| formula | case | method | remark | O 1s binding energy shift in the initial-state approximation, relative to the O mean in the pristine film [eV] | initial-state ΔBE(O 1s) vs. the same atom without the defect [eV] |
|---|---|---|---|---|---|
| amorphous InGaZnO4 | O atom (bonded to 1 In and 2 Ga; 2.56 Å from the defect) at interstitial H (charge +1; as a hydroxyl; nearest metals Ga at 2.4 Å, Ga at 2.6 Å, In at 2.7 Å, In at 2.8 Å and In at 2.8 Å) | r²SCAN | not checked against measurements; a learned potential made the glass; without the cell's charged background, about 0.2 eV higher per unit of positive charge; with the core hole its sign may differ | 0.64 | 0.17 |